First-principles data

r2SCAN+rVV10 gives Ni3Sn2Bi2 (Cm, #8) (uniaxial [100] strain of +3%, laterally clamped) a density of states within about 0.2 eV of the Fermi energy of 0.435 states/eV per atom.

r2SCAN gives η-AuSn4 (Ccce, #68) a density of states within about 0.2 eV of the Fermi energy of 0.404 states/eV per atom.

BLYP predicts that CoCu3 (Cmmm, #65) has a density of states within about 0.2 eV of the Fermi energy of 0.669 states/eV per atom, an average vF of 3.504 10⁵ m/s, a spin polarization near EF of -49.93 % and a maximum local spin moment of 1.325 μB.

BLYP predicts that Fe2PtPd (Pmmm, #47) (keeping the Fe2PtNi lattice) has a density of states within about 0.2 eV of the Fermi energy of 0.572 states/eV per atom, an average vF of 4.812 10⁵ m/s, a spin polarization near EF of -39.48 % and a maximum local spin moment of 2.729 μB.